Calculated properties

At the r2SCAN with semicore states level, an O atom (bonded to 2 In, 1 Ga and 1 Zn at 1.98 to 2.20 Å) in amorphous InGaZnO4 (cooled at 3 K/ps) (defect-free, quenched sample 1) (remark: such values missed their lab check; a learned potential made the glass) shows a C_Q (e²qQ/h) of ¹⁷O of 4.16 MHz.